## ordered Mg0.2Cd0.4Zn0.4Se (R3m)
optPBE-vdW results
hole mass (harmonic mean over directions): 0.288 m_e

## SiSe (Cmc21), sheet, 2 layers
rVV10 results
hole mass (harmonic mean over directions): 1.275 m_e

## NaSnBr3 (Cmc21)
r2SCAN+rVV10 results
remark: doubtful
hole mass (harmonic mean over directions): 1.258 m_e

## SrTaNO2 (I4cm)
r2SCAN results
hole mass (harmonic mean over directions): 0.501 m_e
shear modulus (Hill average): 102.1 GPa
Young's modulus (Hill average): 247.8 GPa
elastic constant C11: 310.5 GPa
elastic constant C12: 90.06 GPa
elastic constant C13: 92.39 GPa

## PbTa2V2O11 (R-3m)
r2SCAN results
hole mass (harmonic mean over directions): 2.067 m_e
median energy of the optical transitions: 6.429 eV

## Al2GeSe (I-42d)
LDA results
hole mass (harmonic mean over directions): 0.529 m_e

## YScAl2N4 (R3m)
vdW-DF3-opt1 results
hole mass (harmonic mean over directions): 0.419 m_e

## Pt3Sn2SeS9 (Cm)
r2SCAN+D3(BJ) results
remark: doubtful
hole mass (harmonic mean over directions): 1.162 m_e

## BaSrMgS2Br2 (Cmcm)
r2SCAN results
remark: doubtful
hole mass (harmonic mean over directions): 0.785 m_e

## Ba2CdP2 (Cmc21)
vdW-DF-C09 results
hole mass (harmonic mean over directions): 0.314 m_e

## ordered Ba2Hf0.5Zr0.5O4 (Cmmm)
MGGAC results
hole mass (harmonic mean over directions): 1.631 m_e

## KVCl6 (F-43m)
r2SCAN results
remark: doubtful
hole mass (harmonic mean over directions): 1.638 m_e